At the GGA-PBEsol level, the band of the symmetric N-H stretch of weakly hydrogen-bonded NH2 bonded to Ga (6 modes per cell) on GaN(10-10) with NH2 and H coadsorbed one per site on all first-layer Ga and N atoms respectively (supercell cross-section 1.0 nm²) (remark: not checked against measurements; rough, from few k-points) shows an in-plane IR intensity per cell (x + y) of 1100 km/mol.
At the rev-vdW-DF2 on r2SCAN+rVV10 geometries level, Ta adatom on a free-standing 1T-HfSe2 monolayer with a nearest-neighbour Se divacancy across the layer, one vacancy in the top and one in the bottom face (remark: the same calculation in r2SCAN+rVV10 missed its lab check; the empty opening is metastable) shows an adsorption energy at the most stable site, relative to the isolated atom (positive = bound) of 5.71 eV, an ETS (through-sheet penetration, free atom = 0) of -4.49 eV, an energy relative to an adatom on the pristine sheet at its deepest site of -0.52 eV and a ΔETS for passing through the sheet (ref. adatom on pristine sheet) of 0.70 eV.
According to LDA on r2SCAN+rVV10 geometries, a shorted capacitor of polar (Pca21) ZrO2 (001) between Ti-ended TiN(111) electrodes (8 cation planes thick, rock-salt TiN strained to fit the film, abrupt single-domain model, polarization counted from cubic fluorite) (remark: the same calculation in HSE06 missed its lab check; a band edge is near the Fermi level in r2SCAN+rVV10, so carriers may spill into the film) has an n-type SBH (polarization away from the interface) of 0.70 eV, an n-type Schottky barrier with polarisation pointing towards the interface of 0.23 eV, a φBp at the interface where P points from the electrode into the film of 3.13 eV and a Schottky barrier for holes ΦBp (P toward the contact) of 3.60 eV.
At the HSE level, molecular N2 trapped interstitially in an amorphous In/Ga/Zn oxide, In:Ga:Zn = 4:1:1 (cavity-adjacent position occupied in the 0 charge state by molecular N2, both N atoms uncoordinated by metal, εF at the CBM, chemical potential taken from N2 gas) (remark: a learned potential made the glass; not checked against measurements; without dispersion; one site in one model) shows an E_f (q = 0) of 1.47 eV.
According to GGA-PBEsol, the band of the symmetric N-H stretch of weakly hydrogen-bonded NH2 bonded to Si (4 modes per cell) at the reacting site after the step N-H* + MoF6 → N-MoF5* + HF on (0001) surface of β-Si3N4 bearing 6.0 NH2 and 6.0 NH per square nanometer (supercell cross-section 1.5 nm²) (remark: such values missed their lab check in r2SCAN+rVV10; the product may have lower forms) has an intensity-weighted average harmonic wavenumber of 3407 cm^-1.
According to r²SCAN, Si at the Σ3 (112)[1-10] symmetric tilt grain boundary in fcc Cu (one solute atom per 0.63 nm²) (remark: only its sign was checked against measurements) has a Rice-Wang ΔW_sep per solute, most favorable free-surface site on either side of the fracture (< 0 embrittling) of -0.26 eV and a solute-induced change in work of separation, with the solute at its most stable site on either fracture surface of -0.07 J/m^2.
According to LC-ωPBE-D3(BJ)/SMD//B3LYP-D4, B-O bond breaking by H2O in the water-solvated B(OH)2-OB(OH)2 cluster model of B2O3 (+3 explicit H2O, pure H2O, associative) (remark: this method missed its lab check) has a ΔG‡(25 °C, largest rise from reactants or any earlier minimum) of 49.0 kJ mol⁻¹ and a log10 of the Eyring rate constant per bond (s⁻¹) in pure water at 25 °C of 4.2.
At the LAK on r2SCAN geometries level, a Zn atom (neighbours O at 1.92, 1.96 and 1.97 Å; H at 1.78 Å; nearest metal Ga at 2.97 Å; 1.78 Å from the defect) at an O vacancy holding one H (charge +1; as H on metal; the missing O was bonded to 2 In and 2 Zn; nearest metals Zn at 2.0 Å, Zn at 2.0 Å, In at 2.1 Å, Zn at 3.2 Å and Ga at 3.3 Å) in non-crystalline InGaZnO4 formed by cooling at 270 kelvin per picosecond (remark: such values missed their lab check; a learned potential made the glass; includes a lasting rearrangement of the glass) shows a nuclear quadrupole coupling constant C_Q of ⁶⁷Zn of -13.6 MHz and an asymmetry parameter of the nuclear quadrupole interaction of 0.59.
At the r2SCAN ΔSCF on r2SCAN+rVV10 geometries level, an In atom (in CH3In; bonded to C, and to 3 O of the surface) of reacted InMe3 (split into CH3In (on O) and 2 × CH3 (on Al)) on clean α-Al2O3(0001) surface (surface coverage 0.73 nm⁻²) (remark: its lab check passed, but had no case like this; its calibration, in a metal, may not carry over; other products may be lower) shows an EB(In 3d5/2) (adsorbate-free surface E_vac = 0, calibrated to one experimental line) of 450.29 eV.
At the ωB97X-D3(BJ) level, gaseous TiCl(NMe2)⁺ (doublet, cation of: chloro(dimethylamido)titanium) shows a zero-point energy of 2.279 eV.
At the GGA-PBEsol level, hexagonal In2Bi (No. 194) (at the r2SCAN equilibrium geometry) (remark: without dispersion, so weakly bound layers or chains may lie too far apart) shows a Fermi velocity averaged over the Fermi surface of 10.3 ×10⁵ m/s.
At the ωB97M-V//ωB97X-D3(BJ) level, electron-impact dissociative attachment of Al(O)H gas forming AlH and O⁻ (remark: not checked against measurements) shows a thermodynamic energy threshold E_thr at 0 K of 3.62 eV.
According to HSE, C on O's site in MgO (Fm-3m) (charge +2, spin 1, about C2v symmetry, nucleus: O with 1 C at 1.39 Å and 4 Mg at 1.96 to 2.38 Å, 1.39 Å from the atom with the most spin) (remark: this charge is never the stable one) has a l = 1 component of the spin population in the atom's PAW sphere of 0.186 electrons.
According to ωB97M-V/SMD//B3LYP-D4, the second intermediate in the aqueous oxidation of the Si-H bond of Si(SiH3)2(OH)-H (a cluster model of silicon) by peracetic acid (3 further explicit waters, etchant at 1 mol/L, multistep oxidation; at this point: adduct) has a bond order (Wiberg) of the Si–H linkage to the departing fragment of 0.92, an intrinsic atomic orbital partial charge on the central silicon atom of 0.61 e and an IAO charge on the leaving H of -0.14 e.
At the rev-vdW-DF2 level, adsorbed CH2CH on Si-terminated NbSi2(10-12) shows a nearest surface Si distance from adsorbate C of 1.83 Å, a nearest surface Nb distance from adsorbate C of 2.29 Å, a longest C–H bond in the adsorbed species of 1.11 Å and a C–C bond length in the adsorbate of 1.47 Å.
According to TASK, interstitial H near the interface of amorphous Al2O3 on bixbyite In2O3(001) (4.9 Å into the amorphous Al2O3 from interface 2, bonded to 1 O at charge +1, bonded to 2 Al at charge -1) (remark: one site in one model; a metastable level in HSE06; the same calculation in HSE06 missed its lab check) has a thermodynamic charge transition level ε(0/-1) above the valence-band maximum of bixbyite In2O3 of 1.64 eV.
According to r²SCAN, F in bcc Mo (at the Σ7 (321)[-111] STGB) (interstitial site, solute coverage 5.38 atoms/nm²) has a shortest F–Mo interatomic distance of 2.20 Å, a shortest fluorine-fluorine distance of 2.73 Å, a q_Bader(F solute) of -0.81 e and a normal expansion relative to the clean grain boundary of 0.40 Å.
At the r²SCAN level, a Ga atom (neighbours O at 1.86, 1.91, 1.95, 1.97 and 2.02 Å; H at 1.90 Å; nearest metal Zn at 2.86 Å; 1.9 Å from the defect) at interstitial H (charge 0; as H on metal; nearest metals Ga at 1.9 Å, Zn at 2.6 Å, Ga at 2.7 Å, Ga at 2.8 Å and In at 2.9 Å) in amorphous multicomponent oxide with In, Ga and Zn cations in a mole ratio of 2:1:1 (remark: a learned potential made the glass; this form is never the stable one in HSE06) shows an integrated s spin density within the atom's PAW sphere of -0.012 electrons, a p contribution to the atom's net spin in its projector augmented-wave (PAW) sphere of -0.006 electrons and an atomic d spin population ρd within the PAW radius of 0.028 electrons.
According to LAK on r2SCAN geometries, a Ga atom (bonded to 4 O at 1.83 to 1.90 Å) in amorphous multicomponent oxide with In, Ga and Zn cations in a mole ratio of 1:1:2 (non-defective cell, melt-quench realization 1) (remark: such values missed their lab check; a learned potential made the glass; the sign means little, as η is near 1) has a gallium-71 quadrupolar coupling C_Q of 15.7 MHz.
At the PBE0-D3(BJ)//ωB97X-D3(BJ) level, the ionizing collision of an electron with a free VF3 molecule producing VF2 + F⁺ + 2e (remark: not checked against measurements) shows a thermodynamic energy threshold E_thr at 0 K of 22.48 eV.
According to DD-RSH-CAM, the W interstitial in rutile tin dioxide (No. 136) (remark: a lower state may be missing; spin-orbit coupling matters here, and is left out; less sure for a partly filled d or f shell; an unsure finite-size correction; a charge may not be stable; the host's gap may be too wide; the guest may have taken a host atom's site; this method missed its lab check) has an E(6+/5+) - E_VBM of 1.94 eV and an E_CBM - E(6+/5+) of 2.20 eV.
According to transition-state theory on rev-vdW-DF2//r2SCAN+rVV10, the reaction Ge2H6(g) → GeH3* + GeH3* (dissociative adsorption; GeH3 goes to the Si atom and GeH3 to the P atom) at the two atoms of one dimer (bare Si and bare P) on otherwise H-covered Si(001)-2×1 (2.36 nm² cell) (remark: r2SCAN+rVV10 missed its lab check on barriers) has a log10 r (r in s⁻¹ per free site), from the gas phase at 1 Torr and 400 °C of 0.7, a log10 r (r in s⁻¹ per free site), from the gas phase at 1 Torr and 600 °C of 1.1, a log10 r (r in s⁻¹ per free site), from the gas phase at 1 Torr and 800 °C of 1.4, a log10 r (r in s⁻¹ per free site), from the gas phase at 1 Torr and 1000 °C of 1.6, a log10[k(400 °C)/s⁻¹], starting from the adsorbed state of 8.8 and a log10[k(600 °C)/s⁻¹], starting from the adsorbed state of 9.7.
According to ωB97M-V/SMD//B3LYP-D4 with no outer waters, the aqueous [Cu(CO3)(H2O)4] complex (distorted octahedral, doublet, ligand bound by 2 O; ligand, in any protonation state: carbonate) has a lowest Wiberg bond order from Cu to the ligand's O of 0.27, a highest Wiberg bond order from Cu to the ligand's O of 0.28, a lowest Cu–O(H2O) WBI of 0.06 and a largest Wiberg index between copper and any aqua ligand of 0.14.
At the r²SCAN level, the (42-63) twin boundary in WC-type TaN (remark: a lower structure may exist) shows a maximum interstitial hole radius (hole center to nearest nucleus) of 2.30 Å.